DFT results

- AlAuPr in Pnma: DFT (r2SCAN) critical temperature Tc (Coulomb pseudopotential μ* = 0.10, 4f moments excluded) 4.0 K, critical temperature Tc (Coulomb pseudopotential μ* = 0.16, 4f moments excluded) 2.1 K
- Pt2DySi in Pnma: DFT (r2SCAN) critical temperature Tc (Coulomb pseudopotential μ* = 0.10, 4f moments excluded) 1.1 K, critical temperature Tc (Coulomb pseudopotential μ* = 0.16, 4f moments excluded) 0.32 K
- CuHoGe in P63mc: DFT (r2SCAN) critical temperature Tc (Coulomb pseudopotential μ* = 0.10, 4f moments excluded) 0.00 K, critical temperature Tc (Coulomb pseudopotential μ* = 0.16, 4f moments excluded) 0.00 K
- ErNi4Cd in F-43m: DFT (r2SCAN) critical temperature Tc (Coulomb pseudopotential μ* = 0.10, 4f moments excluded) 0.00 K, critical temperature Tc (Coulomb pseudopotential μ* = 0.16, 4f moments excluded) 0.00 K